First-principles data

crystal & space group & functional & calculated E_gap [eV] \\
\hline
Nb7Pd14PtAu5 & Cm & r²SCAN & 0.00 \\
SrCaSi & Pnma & DD-RSH-CAM with spin-orbit coupling & 0.80 \\